TlAg3Se2 (C2/m) by LAK => reciprocal of the direction-averaged inverse hole effective mass 0.427 m₀